Calculated properties

rev-vdW-DF2 gives CH3CC adsorbate on Ni-terminated δ-Ni2Si(100) (lattice axes b < a < c) (remark: this method missed its lab check) a formation energy ΔE_f with respect to gaseous CH4 and H2 of 3.56 eV. r²SCAN+rVV10 gives layered hexagonal (held flat) AlN with Lu on 33.3% of the cation sites (clamped to the wurtzite phase's (0001) plane at +1% biaxial strain, one quasi-random Al32Lu16N48 cell) an ECN(Al) of 3.5, an average length of bonds to Al of 1.879 angstrom, an ECN(Lu) of 4.4, an average length of bonds to Lu of 2.146 angstrom, an ECN(N) of 3.4 and an average length of bonds to N of 1.933 angstrom. HSE06 on r²SCAN geometries predicts that an O atom (bonded to 1 In, 1 Ga and 1 Zn at 1.83 to 2.17 Å) (the lower in coupling of 2 such) in amorphous InGaZnO4 (defect-free, quenched sample 4) (remark: such values missed their lab check; a learned potential made the glass) has a nuclear quadrupole coupling constant C_Q of ¹⁷O of 3.50 MHz. PBEsol on HSE06 geometries gives C on the Al site (CAl) in α-Al2O3 (charge 0, spin 1/2, about C3 symmetry, nucleus: Al with 6 O at 1.83 to 1.97 Å, 2.95 Å from the atom with the most spin, mean of 3 alike) a ²⁷Al quadrupolar coupling constant of 5.47 MHz and a net unpaired spin inside the atomic Voronoi polyhedron of 0.004 electrons. optB88-vdW on rev-vdW-DF2 geometries gives an ordered monolayer of the thiol C4H10S (R-SH → RS* + ½ H2, R = butyl) on pristine (111) facet of Ni (1-molecule cell, 3.85 molecules/nm²) (remark: this kind of calculation missed its lab check; such changes were mostly too negative; noisy by about 0.05 eV) an overlayer-induced change in work function ΔW of -1.88 eV. ωB97M(2)//PBE0-D3(BJ) predicts that the gas-phase reaction Bi(SiH3)3 → Bi(SiH3)2 + SiH3 (remark: not checked against measurements) has a DH_298 (bond dissociation enthalpy) of 226.9 kJ mol⁻¹. PBEsol on HSE06 geometries gives Na on Hf's site in monoclinic HfO2 (P21/c) (charge -2, spin 1/2, about C1 symmetry, nucleus: Na with 7 O at 2.20 to 2.45 Å, part of the defect, 2.36 Å from the atom with the most spin) (remark: this charge is never the stable one) an e²qQ/h for ²³Na of 2.99 MHz and a net unpaired spin inside the atomic Voronoi polyhedron of 0.009 electrons. rev-vdW-DF2//r²SCAN+rVV10 gives the reaction N-H* + HfCl4 → N-HfCl3* + HCl at a full inhibitor layer of dichlorodimethylsilane (bound by SiMe2Cl2 + H* → SiC2H6Cl* + HCl; 2.6 per nm²), less one molecule per cell, on amorphous Si3N4 with 4.3×10¹⁴ cm⁻² NH2 and 4.3×10¹⁴ cm⁻² NH (1.16 nm² surface unit cell) (remark: not checked against measurements; from a constrained structure, not a true saddle; its edge-sharing tetrahedra may be unusually reactive; one patch of a glass that a learned potential made; the products lie above the transition state; the slab has a lower form) an E_TS − E(separated reactants) of -0.33 eV and a ΔE‡ shift of the TS level by the inhibitor (inhibited − uninhibited, best site on each) of 0.74 eV.